First-principles data

r2SCAN meta-GGA gives monoclinic silver metatitanate(31-1) (C2/c) (a half-occupied layer of O termination above a half-occupied layer of O and Ag, from the bulk band edges) a VBM depth below vacuum of 6.25 eV.

HSE06 on a learned potential's paths gives interstitial Zn diffusion in defect spinel Zn2Ti3O8 (ion charge: 2, path: the easiest) an activation energy for migration of 2.06 eV.

DD-RSH-CAM gives a substitutional Sc impurity at the Mg site in magnesite (magnesium carbonate) an E(2−/3−) - E_VBM of 9.16 eV and an E_CBM - E(2−/3−) of 0.99 eV.

r2SCAN+rVV10 gives Te (P63mc) a computed energy gap of 0.25 eV. When Te (hexagonal, P3121) is measured, the band gap is 0.33 eV.

r2SCAN meta-GGA predicts that a random solid solution of CuB0.125Ga0.875Se2 (I-42d) has an average volume per atom of 21.2 Å³/atom.

r2SCAN+rVV10 with HSE06 band edges predicts that a substitutional Hf impurity at the Sm site in rhombohedral Na3SmBr6 (R-3) has a full width at half maximum of the emission band at 300 K for hole capture at charge 0 of 0.46 eV.

r2SCAN with HSE06 band edges gives a substitutional F impurity at the S site in tetragonal ordered Mg0.5Zn0.5S (P-4m2) a number of unpaired electrons (q = +1) of 0.00, a number of unpaired electrons (q = 0) of 1 and a number of unpaired electrons (q = -1) of 0.00.

HSE06 hybrid DFT predicts that α-sodium monouranate(100) (O termination above O and Na, from the bulk band edges) has a VBM depth below vacuum of 7.08 eV.

DD-RSH-CAM gives a substitutional Cd impurity at the Ag site in monoclinic silver(I) sulfite (P21/c) (site multiplicity 4, Wyckoff letter e, coordinates 0.37 0.11 0.56) an E(+/0) - E_VBM of 3.17 eV, an E_CBM - E(+/0) of 1.55 eV, an E(0/−) - E_VBM of 3.25 eV and an E_CBM - E(0/−) of 1.47 eV.

r2SCAN meta-GGA gives the (103) surface of Sr2RhO4 (I41/acd) (ending in SrO (out of Sr2RhO2) over O, SrRhO (out of Sr2RhO2), O, O, Sr2RhO2, O, O, Sr2RhO2 and O) a surface relaxation Δz of the outer Sr atoms (relative to the slab center, outward positive) of -0.11 Å and a surface relaxation Δz of the outer O atoms (relative to the slab center, outward positive) of -0.17 Å.

HSE06 hybrid DFT gives a substitutional N impurity at the O site in tetragonal ordered Mg0.75Zn0.25O (P4/mmm) (Wyck. 1d, x/a = 0.5, y/b = 0.5, z/c = 0.5) an E(+/0) - E_VBM of 0.55 eV, an E_CBM - E(+/0) of 3.97 eV, an E(0/−) - E_VBM of 1.24 eV and an E_CBM - E(0/−) of 3.28 eV.

HSE06 hybrid DFT predicts that the (010) surface of K2U3O8(IO3)4 (P-1) (ending in O over O and K, from the bulk band edges) has an electron affinity (EA) of 4.38 eV.